First-principles data

Calculations on Li3PdO2F in Pmmm with r2SCAN meta-GGA yield a ΔHf of -1.95 eV/atom.
With HSE06 hybrid DFT, we obtain for HoNiSb in F-43m (remark: 4f levels left out) a calculated min. direct gap of 1.55 eV.
Calculations on Ba2CuO4 in I4/mmm, No. 139 with r2SCAN meta-GGA yield a D_calc of 6.44 g/cm3, an E_hull (compound itself excluded from the hull) of 64 meV atom⁻¹, a cohesive energy of the solid of 4.69 eV/atom and a density of states at the Fermi energy of 0.34 per eV per atom.
Calculations on thallous phosphate (Tl3PO4) in P-3, No. 147 with r²SCAN+rVV10 yield a D_calc of 7.82 g/cm3, an E_hull (compound itself excluded from the hull) of -180 meV atom⁻¹ and a cohesive energy of the solid of 4.44 eV/atom.
Calculations on KNaO in P4/nmm, No. 129 with r²SCAN+rVV10 (remark: without LO-TO splitting) yield a highest optical phonon frequency at Γ of 346 cm⁻¹.
Calculations on Na2Li3Hg2Bi5 in I4mm, No. 107 with r²SCAN+rVV10 yield a 633 nm reflectivity contrast between light polarizations of 62 points.
With GGA-PBEsol, we obtain for NiZrTe in F-43m, No. 216 an atomic volume of 19.1 Å3/atom.
With r²SCAN+rVV10, we obtain for zirconium nitride iodide (ZrNI) in P2_1/c, No. 14 a net magnetic moment μ of 0.00 Bohr magnetons per atom.
With PBEsol with the coupling to phonons, we obtain for RhCuH in P4/mmm a Sommerfeld coefficient of 7.74 mJ/(mol K²).
With r2SCAN meta-GGA, we obtain for Zr3Rh5 in Cmcm, No. 63 an electron group velocity at the Fermi surface of 3.63 10⁵ m/s.
With r2SCAN meta-GGA, we obtain for UZr3C4 in I4/mmm, No. 139 an atomic volume of 13.7 Å3/atom.
With r²SCAN, of the electrons alone, at long wavelengths, we obtain for BiSbO3 in P2_1/m, No. 11 an optical index n of 2.293 and a refractive index anisotropy (Δn) of 0.311.
Calculations on KNbB2O6 in Pna2_1, No. 33 with r²SCAN+rVV10 yield a lowest optic-mode frequency ω_opt,min of 33 cm⁻¹, a max. Gamma-point phonon frequency (incl. LO/TO splitting) of 1536 cm⁻¹, a summed width of the hyperbolic frequency windows of 741 cm⁻¹ and a lowest polar phonon frequency of 62 cm⁻¹.
Calculations on CaAu3P2 in P6_3/mmc, No. 194 with GGA-PBEsol yield a net magnetic moment μ of 0.00 Bohr magnetons per atom.
With r2SCAN meta-GGA, we obtain for LaBiOS2 in P2_1/m, No. 11 an electron effective mass m* of 0.26 mₑ.
With phonons alone in r²SCAN, at 300 K, we obtain for LuPtSn in F-43m, No. 216 an electron mean free path λ at 300 K (r2SCAN) of 4.7 nm.